Calculated properties

formula	space group	case	functional	remark	result
HfN	Fm-3m	H bound to the Hf vacancy, H next to 1 N	RPBE on rescaled r2SCAN geometries	not checked against measurements	binding energy of interstitial H to the vacancy (positive if they attract, without zero-point energy) 0.33 eV; binding energy of interstitial H to the vacancy (positive if they attract, with zero-point energy from r2SCAN) 0.32 eV
WC	P-6m2	H bound to the C vacancy, H next to 6 W and 8 C	r2SCAN meta-GGA	not checked against measurements	binding energy of interstitial H to the vacancy (positive if they attract, without zero-point energy) 0.25 eV; binding energy of interstitial H to the vacancy (positive if they attract, with zero-point energy) 0.42 eV
Pd2Si	P-62m	H bound to the Pd vacancy, the lowest of the inequivalent Pd sites, H next to 2 Pd	PBEsol on rescaled r2SCAN geometries	not checked against measurements	binding energy of interstitial H to the vacancy (positive if they attract, without zero-point energy) 0.36 eV; binding energy of interstitial H to the vacancy (positive if they attract, with zero-point energy from r2SCAN) 0.34 eV
VC	Fm-3m	H bound to the V vacancy, H next to 5 V, host C displaced off the lattice sites	RPBE on rescaled r2SCAN geometries	not checked against measurements; run without spin, though r2SCAN would give the crystal moments; the lone vacancy reconstructs, with host C displaced off the lattice sites	binding energy of interstitial H to the vacancy (positive if they attract, without zero-point energy) 1.88 eV; binding energy of interstitial H to the vacancy (positive if they attract, with zero-point energy from r2SCAN) 2.01 eV
MoP	P-6m2	H bound to the Mo vacancy, H next to 2 Mo	r2SCAN meta-GGA	not checked against measurements	binding energy of interstitial H to the vacancy (positive if they attract, without zero-point energy) 0.50 eV; binding energy of interstitial H to the vacancy (positive if they attract, with zero-point energy) 0.52 eV
WN	Pm-3m	H bound to the N vacancy, H next to 4 W	RPBE on rescaled r2SCAN geometries	not checked against measurements	binding energy of interstitial H to the vacancy (positive if they attract, without zero-point energy) 1.04 eV; binding energy of interstitial H to the vacancy (positive if they attract, with zero-point energy from r2SCAN) 1.02 eV
VN	P-6m2	H bound to the V vacancy, H next to 1 N	r2SCAN meta-GGA	not checked against measurements	binding energy of interstitial H to the vacancy (positive if they attract, without zero-point energy) 0.52 eV; binding energy of interstitial H to the vacancy (positive if they attract, with zero-point energy) 0.53 eV
Ti	P63/mmc	H trapped at a vacancy, H next to 5 Ti	PBEsol on rescaled r2SCAN geometries	-	binding energy of interstitial H to the vacancy (positive if they attract, without zero-point energy) 0.23 eV; binding energy of interstitial H to the vacancy (positive if they attract, with zero-point energy from r2SCAN) 0.22 eV
NiSi	Pnma	H bound to the Ni vacancy, H next to 1 Ni and 1 Si	r2SCAN meta-GGA	not checked against measurements	binding energy of interstitial H to the vacancy (positive if they attract, without zero-point energy) 0.35 eV; binding energy of interstitial H to the vacancy (positive if they attract, with zero-point energy) 0.33 eV
Mo3Si	Pm-3n	H bound to the Si vacancy, H next to 3 Mo	r2SCAN+rVV10 on rescaled r2SCAN geometries	not checked against measurements	binding energy of interstitial H to the vacancy (positive if they attract, without zero-point energy) 1.39 eV; binding energy of interstitial H to the vacancy (positive if they attract, with zero-point energy from r2SCAN) 1.50 eV
Ta2AlC	P63/mmc	H trapped at a vacancy of Al, H next to 3 Ta	r2SCAN meta-GGA	not checked against measurements	binding energy of interstitial H to the vacancy (positive if they attract, without zero-point energy) 1.23 eV; binding energy of interstitial H to the vacancy (positive if they attract, with zero-point energy) 1.18 eV
RuO2	P4_2/mnm	H bound to the Ru vacancy, H next to 1 O	r2SCAN meta-GGA	not checked against measurements; run without spin, though r2SCAN would give the crystal moments; it has a very soft mode at the vacancy, so its vibrations are rough	binding energy of interstitial H to the vacancy (positive if they attract, with zero-point energy) 1.36 eV
RhSi	Pnma	H bound to the Si vacancy, H next to 3 Rh	r2SCAN meta-GGA	not checked against measurements	binding energy of interstitial H to the vacancy (positive if they attract, without zero-point energy) 1.15 eV; binding energy of interstitial H to the vacancy (positive if they attract, with zero-point energy) 1.15 eV
IrSi	Pnma	H bound to the Si vacancy, H next to 2 Ir	r2SCAN+rVV10 on rescaled r2SCAN geometries	not checked against measurements	binding energy of interstitial H to the vacancy (positive if they attract, without zero-point energy) 1.21 eV; binding energy of interstitial H to the vacancy (positive if they attract, with zero-point energy from r2SCAN) 1.16 eV
TiSi2	Fddd	H bound to the Ti vacancy, H next to 2 Si and 1 Ti	r2SCAN meta-GGA	not checked against measurements	binding energy of interstitial H to the vacancy (positive if they attract, without zero-point energy) 0.25 eV; binding energy of interstitial H to the vacancy (positive if they attract, with zero-point energy) 0.29 eV
ZrB2	P6/mmm	H bound to the B vacancy, H next to 1 B	RPBE on rescaled r2SCAN geometries	not checked against measurements	binding energy of interstitial H to the vacancy (positive if they attract, without zero-point energy) 1.82 eV; binding energy of interstitial H to the vacancy (positive if they attract, with zero-point energy from r2SCAN) 1.89 eV